Computed values

Q: What does HSE06 ΔSCF on r2SCAN+rVV10 geometries give for an F atom (bonded to Cl; F-Cl 1.65 Å) of intact adsorbed ClF3 on amorphous HfO2 bearing 6.7 fluorine atoms per square nanometer (adsorption density 0.84 nm⁻²) (remark: not checked against measurements; one small patch, and a learned potential made the glass; the surface is metastable, as it has a lower form; partly dissociated, with a bond stretched by over 18%; at best metastable, as a reacted form is lower; less sure, as electrons probably drifted into a level that the hole pulls down)?
A: The core-level F 1s binding-energy shift (relative to F bonded to Cl in gaseous ClF3, 1.71 Å from its heavy neighbour) is -0.59 eV.

Q: What does HSE06 ΔSCF on r2SCAN+rVV10 geometries give for an F atom (bonded to C, and to Zr of the surface) of intact adsorbed CHF3 on clean m-ZrO2(-111) (adsorption density 0.75 nm⁻²) (remark: not checked against measurements)?
A: The core-level F 1s binding-energy shift (relative to F bonded to C in gaseous CHF3) is -0.81 eV.

Q: What does r2SCAN ΔSCF on r2SCAN+rVV10 geometries give for an F atom (in ClF, which has no bond to the surface; bonded to Cl) of reacted ClF3 (split into ClF (with no bond to the surface) and 2 × F (on Si)) on H–Si(111) (one Si–H bond per top-layer atom) (adsorption density 0.87 nm⁻²) (remark: not checked against measurements; other products may be lower; less sure, as electrons probably drifted into a level that the hole pulls down; a charge-transfer final state, so the main line may lie higher)?
A: The core-level F 1s binding-energy shift (relative to F bonded to Cl in gaseous ClF3, a mean over 3 such atoms) is -3.63 eV and the final-state (screening) part of the F 1s shift (relative to F bonded to Cl in gaseous ClF3, a mean over 3 such atoms) is -3.28 eV.

Task: estimate the HSE06 ΔSCF on r2SCAN+rVV10 geometries result for an F atom (in F5Mo; bonded to Mo, and to In of the surface; F-Mo 2.08 Å, F-surface In 2.12 Å) of reacted MoF6 (split into F5MoO (with O from the slab, on In) and F (on In)) on In2O3(111) (bixbyite, fluorinated, bridging F at 3.4 nm⁻²) (adsorption density 0.56 nm⁻²) (remark: not checked against measurements; other products may be lower).
Answer: core-level F 1s binding-energy shift (relative to F bonded to Mo in gaseous MoF6) -2.86 eV

Task: estimate the r2SCAN ΔSCF on r2SCAN+rVV10 geometries result for an F atom (bonded to Al of the surface; one of 2 alike) of reacted MoF6 (split into F4Mo (on Al) and 2 × F (on Al)) on uncovered (111) face of aluminum (adsorption density 0.91 nm⁻²) (remark: not checked against measurements; other products may be lower).
Answer: core-level F 1s binding-energy shift (relative to F bonded to Mo in gaseous MoF6, after adding the adsorbate-free surface's work function) -5.38 eV, initial-state part of the F 1s shift (relative to F bonded to Mo in gaseous MoF6, after adding the adsorbate-free surface's work function) -3.57 eV and final-state (screening) part of the F 1s shift (relative to F bonded to Mo in gaseous MoF6, after adding the adsorbate-free surface's work function) -1.81 eV

Task: estimate the r2SCAN ΔSCF on r2SCAN+rVV10 geometries result for an F atom (bonded to C; one of 3 alike) of intact adsorbed CF3COOH on pristine p(2×2)-reconstructed Ge(100) with buckled dimers (adsorption density 0.78 nm⁻²) (remark: not checked against measurements).
Answer: core-level F 1s binding-energy shift (relative to F bonded to C in gaseous CF3COOH) -2.21 eV, initial-state part of the F 1s shift (relative to F bonded to C in gaseous CF3COOH) -0.64 eV and final-state (screening) part of the F 1s shift (relative to F bonded to C in gaseous CF3COOH) -1.57 eV

Q: What does PBEsol ΔSCF on r2SCAN+rVV10 geometries give for an F atom (in F4Mo; bonded to Mo; F-Mo 1.82 Å) of reacted MoF6 (split into F4Mo (on Ga and O) and 2 × F (on Ga)) on bare β-Ga2O3(010) (coverage 0.73 per nm²) (remark: not checked against measurements; the surface is metastable, as it has a lower form; other products may be lower; less sure, as electrons probably drifted into a level that the hole pulls down)?
A: The core-level F 1s binding-energy shift (relative to F bonded to Mo in gaseous MoF6) is -1.64 eV.

Q: What does HSE06 ΔSCF on r2SCAN+rVV10 geometries give for an F atom (bonded to P of the surface; one of 2 alike) of reacted NF3 (split into N (on In and P), 2 × F (on P) and F (on In)) on bare InP(110) surface (adsorption density 0.68 nm⁻²) (remark: not checked against measurements; other products may be lower)?
A: The core-level F 1s binding-energy shift (relative to F bonded to N in gaseous NF3) is -3.99 eV.

Q: What does r2SCAN ΔSCF on r2SCAN+rVV10 geometries give for an F atom (bonded to 2 Ta of the surface) of reacted NF3 (split into N (on Ta) and 3 × F (on Ta)) on uncovered (110) face of tantalum (adsorption density 0.81 nm⁻²) (remark: not checked against measurements; other products may be lower)?
A: The core-level F 1s binding-energy shift (relative to F bonded to N in gaseous NF3, after adding the adsorbate-free surface's work function) is -5.16 eV, the initial-state part of the F 1s shift (relative to F bonded to N in gaseous NF3, after adding the adsorbate-free surface's work function) is -1.54 eV and the final-state (screening) part of the F 1s shift (relative to F bonded to N in gaseous NF3, after adding the adsorbate-free surface's work function) is -3.62 eV.

Q: What does PBEsol ΔSCF on r2SCAN+rVV10 geometries give for an F atom (bonded to Al of the surface) of reacted CF2 (split into CF (on Al and O) and F (on Al)) on pristine surface of amorphous Al2O3 (adsorption density 0.90 nm⁻²) (remark: not checked against measurements; one small patch, and a learned potential made the glass; other products may be lower)?
A: The core-level F 1s binding-energy shift (relative to F bonded to C in gaseous CF2) is -5.31 eV.

Q: What does RPBE ΔSCF on r2SCAN+rVV10 geometries give for an F atom (bonded to 3 W of the surface) of reacted MoF6 (split into F5Mo (on O and W) and F (on W)) on W(110)-(2×1) with 0.5 ML of O in threefold hollow sites (adsorption density 0.88 nm⁻²) (remark: not checked against measurements; other products may be lower)?
A: The core-level F 1s binding-energy shift (relative to F bonded to Mo in gaseous MoF6, after adding the adsorbate-free surface's work function) is -3.29 eV.

Task: estimate the PBEsol ΔSCF on r2SCAN+rVV10 geometries result for an F atom (bonded to Ga of the surface) of the adsorbed product of the step WF6 → WF5* + F* on bare GaN(10-10) surface (adsorption density 1.01 nm⁻²) (remark: not checked against measurements; the product may have lower forms).
Answer: core-level F 1s binding-energy shift (relative to F bonded to W in gaseous WF6) -4.49 eV

Task: estimate the r2SCAN ΔSCF on r2SCAN+rVV10 geometries result for an F atom (in F3S; bonded to S; one of 3 alike) of reacted SF4 (split into F3S (on Ru) and F (on Ru)) on (0001) face of ruthenium with 25% of its hcp hollows filled by oxygen in a 2×2 superstructure (adsorption density 0.99 nm⁻²) (remark: not checked against measurements; other products may be lower).
Answer: core-level F 1s binding-energy shift (relative to F bonded to S in gaseous SF4, a mean over 4 such atoms, after adding the adsorbate-free surface's work function) -2.64 eV, initial-state part of the F 1s shift (relative to F bonded to S in gaseous SF4, a mean over 4 such atoms, after adding the adsorbate-free surface's work function) 0.52 eV and final-state (screening) part of the F 1s shift (relative to F bonded to S in gaseous SF4, a mean over 4 such atoms, after adding the adsorbate-free surface's work function) -3.16 eV

Q: What does PBEsol ΔSCF on r2SCAN+rVV10 geometries give for an F atom (bonded to C; one of 3 alike) of intact adsorbed CF3COOH on uncovered, distorted (100) face of TaN in its cubic phase (adsorption density 0.65 nm⁻²) (remark: not checked against measurements; the thin slab distorts; the surface is metastable, as it has a lower form; the slab is probably too thin, so it may be 0.4 eV off)?
A: The core-level F 1s binding-energy shift (relative to F bonded to C in gaseous CF3COOH, after adding the adsorbate-free surface's work function) is -3.10 eV.

Task: estimate the PBEsol ΔSCF on r2SCAN+rVV10 geometries result for an F atom (in a molecule with no bond to the surface; bonded to Cl) of intact adsorbed ClF3 on a-InGaZnO4 (6.9 OH/nm²) (adsorption density 0.86 nm⁻²) (remark: not checked against measurements; one small patch, and a learned potential made the glass; the surface is metastable, as it has a lower form; at best metastable, as a reacted form is lower; less sure, as electrons probably drifted into a level that the hole pulls down).
Answer: core-level F 1s binding-energy shift (relative to F bonded to Cl in gaseous ClF3, 1.71 Å from its heavy neighbour) -2.62 eV

Task: estimate the HSE06 ΔSCF on r2SCAN+rVV10 geometries result for an F atom (bonded to Si of the surface; one of 2 alike) of reacted F2 (split into 2 × F (on Si)) on Si0.5Ge0.5(100), with OH on each dimer's Si and H on its Ge, on alternate sides of the row (coverage 0.82 per nm²) (remark: not checked against measurements; one random arrangement of the alloy; other products may be lower).
Answer: core-level F 1s binding-energy shift (relative to F bonded to F in gaseous F2) -6.15 eV

Q: What does PBEsol ΔSCF on r2SCAN+rVV10 geometries give for an F atom (in F4S; bonded to S, and to La of the surface; F-S 1.85 Å, F-surface La 2.73 Å) of reacted SF6 (split into F4S (on La) and 2 × F (on La)) on bare (0001)-oriented slab of hexagonal La2O3 (adsorption density 0.83 nm⁻²) (remark: not checked against measurements; other products may be lower; a little less sure, as it converged slowly)?
A: The core-level F 1s binding-energy shift (relative to F bonded to S in gaseous SF6) is -5.04 eV.

Q: What does r2SCAN ΔSCF on r2SCAN+rVV10 geometries give for an F atom (in C4F3; bonded to C; F-C 1.34 Å; one of 2 alike) of reacted hexafluorobutadiene (split into 3 × F (on Al) and C4F3 (on Al and N)) on bare AlN(10-10) surface (adsorption density 1.08 nm⁻²) (remark: not checked against measurements; other products may be lower)?
A: The core-level F 1s binding-energy shift (relative to F bonded to C in gaseous C4F6, a weighted mean over 6 such atoms) is -3.25 eV, the initial-state part of the F 1s shift (relative to F bonded to C in gaseous C4F6, a weighted mean over 6 such atoms) is -1.60 eV and the final-state (screening) part of the F 1s shift (relative to F bonded to C in gaseous C4F6, a weighted mean over 6 such atoms) is -1.65 eV.

Task: estimate the HSE06 ΔSCF on r2SCAN geometries result for B on Si's site next to F on O's site in HfSiO4 in I41/amd (charge 0, atom: F with 2 Hf at 2.08 to 2.21 Å, 1 B at 2.25 Å and 2 O at 2.39 to 2.45 Å, part of the defect) (remark: such values missed their lab check, which had only other elements).
Answer: core-level F 1s binding-energy shift (relative to F on O's site at charge +1) -3.06 eV

Q: What does all-electron r2SCAN ΔSCF on r2SCAN+rVV10 geometries give for an F atom (bonded to Cl; F-Cl 1.61 Å) of gaseous chlorine trifluoride (ClF3) (isolated-molecule calculation)?
A: The core-level F 1s binding-energy shift (relative to F bonded to H in gaseous HF) is 0.48 eV.

Task: estimate the PBEsol ΔSCF on r2SCAN+rVV10 geometries result for an F atom (in C4F5; bonded to C, and to Si of the surface) of reacted octafluorocyclobutane (split into C4F5 (on N and Si) and 3 × F (on Si)) on pristine β-Si3N4(0001) (adsorption density 0.67 nm⁻²) (remark: not checked against measurements; the surface is metastable, as it has a lower form; other products may be lower).
Answer: core-level F 1s binding-energy shift (relative to F bonded to C in gaseous C4F8) -1.21 eV

Task: estimate the PBEsol ΔSCF on r2SCAN+rVV10 geometries result for an F atom (in F2HN, which has no bond to the surface; bonded to N; one of 2 alike) of reacted NF3 (split into F2HN (with H from the slab, with no bond to the surface) and F (on Ti)) on TiN(111), with a full layer of NH in the places of the next N (coverage 1.08 per nm²) (remark: not checked against measurements; an idealized termination; other products may be lower; a charge-transfer final state, so the main line may lie higher).
Answer: core-level F 1s binding-energy shift (relative to F bonded to N in gaseous NF3, after adding the adsorbate-free surface's work function) -5.80 eV